| crystal | symmetry | case | theory | D(E) averaged from about 0.2 eV below to about 0.2 eV above EF [states/eV per atom] | maximum atom-resolved spin moment [μ_B] |
|---|---|---|---|---|---|
| Fe2Pt | I4_1/amd | (001) face, film thickness 16.9 Å | r2SCAN meta-GGA | 0.738 | 3.397 |